| Compound | Functional | Remark | Segregation energy from its most stable site in bulk Ru (negative if bound) [eV] |
|---|---|---|---|
| Ti diffusion along the (10-13)[1-210] symmetric tilt grain boundary in hcp Ru | RPBE | the same calculation in r2SCAN missed its lab check | -0.41 |